Calculated properties

According to MACE-MPA-0 (machine-learned potential), CsNa2TaSeS3 (Cm) has a formation energy per atom of -1.18 eV/atom.

According to r²SCAN+SOC, the (11-20) WB2 surface (R-3m) (9.0 Å film) has a DOS within ~0.2 eV of EF of 0.368 states/eV per atom.

According to SevenNet-0+D3(BJ) (machine-learned potential), I-site Cl (Cl_I) in LaFBrI (R3m) (1 in 7) has a substitution energy of -0.90 eV.

At the DFT (PBEsol) level, the (001) gamma-MoNi3 surface (8.8 Å film) shows an E_vac − EF of 4.55 eV.

According to PET-OMAD-S (machine-learned potential), Hf5CN4 (I4/mmm) has a min. optical phonon freq. at Γ (imag. as negative) of 86.90 cm-1.

At the DFT-LDA level, a freestanding sheet of HfSTe (P2_1/m) (1 layer) shows a calculated Eg of 0.00 eV.

According to HSE06 hybrid DFT, Ru2PdNiGe4 (Pm) has a calculated Eg of 0.00 eV.

According to DFT (PBEsol), a neutral Ti monovacancy (V_Ti) (site 2 of 3) in Ti4CoCu3 (I4mm) (32-atom cell, from the pure elements) has a defect formation energy of 2.50 eV.

At the r2SCAN meta-GGA level, a neutral Sb monovacancy (V_Sb) in FrNa2SbS4 (I-42m) (32-atom cell) shows a mean outward NN displacement Δr around the defect of -0.562 Å and a largest host-atom relaxation distance of 0.943 Å.

At the AM05 level, IrBi3O7 (Cmcm) shows a DOS within ~0.4 eV of EF of 0.349 states/eV per atom.

According to HSE06 hybrid DFT, Sn-site Ga (Ga_Sn) in MgAg2SnTe4 (I-4) (1 in 5) has a substitution energy of 0.20 eV.

At the HSE06 hybrid DFT level, a neutral O vacancy in Y9In3O2 (P-3m1) (28-atom cell) shows a DOS within ~0.4 eV of EF of 0.775 states/eV per atom.

According to HSE06 hybrid DFT, a neutral Sb vacancy in CuSnSb2 (I-42d) (32-atom cell, from the pure elements) (remark: doubtful: it includes the strain energy of another functional's geometry) has a defect formation energy of 1.72 eV.

According to HSE06 hybrid DFT, the (101) ScZr5Ru4 surface (P4/mmm) (12.7 Å film) (remark: doubtful: it includes the strain energy of another functional's geometry) has a surface energy per unit area of 2.24 J/m².

At the DFT (PBEsol) level, Ta-site La (La_Ta) in GdTaO4 (P2/c) (1 in 4) shows a substitution energy of 4.39 eV.

At the HSE06 hybrid DFT level, CdCo2F6 (P-31m) shows a calculated Eg of 3.81 eV.

According to r2SCAN meta-GGA, Si-site Ga (Ga_Si) in A15 V3Si (1 in 8) has a DOS within ~0.4 eV of EF of 1.185 states/eV per atom.

At the SG4 level, TiNb4 (C2/m) shows a DOS within ~0.2 eV of EF of 1.498 states/eV per atom.

At the MACE-MPA-0 (machine-learned potential) level, Ti-site Ta (Ta_Ti) (site 1 of 4) in Ti5Mo3 (Pmm2) (1 in 20) shows a substitution energy of -0.21 eV.

According to MS2, P-site Te (Te_P) (site 3 of 3) in Al3NP2 (P-4m2) (1 in 16) has a calculated widest band gap in the vicinity of the Fermi level of 0.430 eV and a calculated highest occupied to lowest unoccupied eigenvalue gap of 0.000 eV.

At the r2SCAN meta-GGA level, the (100) BaPt3As surface (Cmcm) (12.7 Å film) shows an E_vac − EF of 3.63 eV.

At the r2SCAN meta-GGA level, W-site Mn (Mn_W) (site 1 of 2) in MgW4Ir5 (P4/mmm) (1 in 16) shows a unit-cell edge length a of 2.790 Å, a lattice constant c of 19.08 Å, a doped-site bond distance d_avg, averaged over the 12 nearest neighbours of 2.723 Å and a relative change in mean atomic volume of -0.382 %.

At the HSE06 hybrid DFT level, Co2Pd3Pt5Cu6 (P1) shows a calculated Eg of 0.00 eV.

According to r2SCAN meta-GGA, TiNb2Zn6 (P6/mmm) has a unit-cell edge length a of 7.298 Å, a lattice constant c of 2.954 Å, a density of 7.628 g/cc, a nearest-neighbor distance averaged over all atoms of 2.566 Å and a minimum interatomic distance of 2.426 Å.